Calculated properties

Q: What does r2SCAN meta-GGA give for an In atom (bonded to 4 O and 1 H; to 5 O without the defect; 1.35 Å from the defect) at an O vacancy holding one H (charge -1; as H on metal; the missing O was bonded to 2 In, 1 Ga and 1 Zn; nearest metals In at 1.3 Å, In at 2.1 Å, Ga at 2.3 Å, Zn at 2.7 Å and Ga at 3.4 Å) in amorphous phase of InGaZnO$_4$ (3 K/ps quench) (remark: such values missed their lab check, which had only other elements; a learned potential made the glass; metals trap two of the electrons, and in HSE06 such forms are almost never as stable as charge +1)?
A: The ¹¹⁵In NQCC (C_Q) is 261 MHz and the quadrupolar asymmetry parameter η$_Q$ is 0.30.